Simulation summary

compound; symmetry; theory; result
KLiGeO3; Cmcm, orthorhombic; r²SCAN shifted to the HSE06 gap; "refractive index at long wavelengths 1.71; electronic permittivity 2.92; refractive index at 589 nm 1.73; birefringence at long wavelengths 0.046; birefringence at 589 nm 0.050; Abbe number 55"
Sr2Ag17; R-3m, rhombohedral; r2SCAN; "interband ε2 (0.5 eV) 114; interband ε2 (0.75 eV) 48; interband ε2 (1 eV) 39; interband ε2 (1.25 eV) 19; interband ε2 (1.5 eV) 9.9; interband ε2 (2 eV) 4.2"
VMo3Ga2C2; P3m1; r2SCAN; "field gradient Vzz (V) 0.80 ×10²¹ V/m²; field gradient's asymmetry (V) 0.00; quadrupole coupling size (V) 1.00 MHz; highest NQR line (V) 0.215 MHz"
Ga3Pu(BO3)4; C2, monoclinic; r²SCAN+U; "energy above hull 7 meV/atom; density 5.83 g/cm³"